Formula	Symmetry	System	Theory	Remark	Surface energy [J/m2]	observed
tetragonal MoRh(110) surface	P4/mmm, No. 123	9.6 Å slab	MS0	doubtful: it includes the strain energy of another functional's geometry	3.20	-
monoclinic GaAl2Sb3(010) surface	Cc, No. 9	13.0 Å slab	LDA	doubtful: it includes the strain energy of another functional's geometry	0.68	-
SrRh2As2	P21/c	(001) surface, 12.6 Å film	PET-OMAD-S (machine-learned potential)	-	0.90	-
tetragonal V4MoIr5(110) surface	P4/mmm, No. 123	7.7 Å slab	r²SCAN+SOC	doubtful: it includes the strain energy of another functional's geometry	3.28	-
Ca2GeP2	Cmc21	(100) surface, 3.8 Å film	PBEsol	-	0.66	-
Mg2Cu3P	P63/mmc	(10-10) surface, 12.9 Å film	HSE06	doubtful: it includes the strain energy of another functional's geometry	1.02	-
cubic K3CrH6(110) surface	Fm-3m, No. 225	8.9 Å slab	r2SCAN	-	0.43	-
rhombohedral Ti (titanium)	R-3m, No. 166	(11-20) slab, 7.2 Å slab	PET-OMat-S (machine-learned potential)	-	1.79	Ti (P63/mmc): mean surface energy 1.7 J/m²
Cr3Mn4	I4/mmm	(101) surface, 8.2 Å film	r2SCAN	-	3.60	-
tetragonal WPd3(100) surface	I4/mmm, No. 139	7.7 Å slab	TM	doubtful: it includes the strain energy of another functional's geometry	2.65	-
orthorhombic FeN2 (iron dinitride)	Pnnm, No. 58	(010) slab, 6.8 Å slab	TM	doubtful: it includes the strain energy of another functional's geometry	2.23	-
orthorhombic Rh2Sn(110) surface	Pnma, No. 62	10.0 Å slab	rev-vdW-DF2	doubtful: it includes the strain energy of another functional's geometry	1.70	-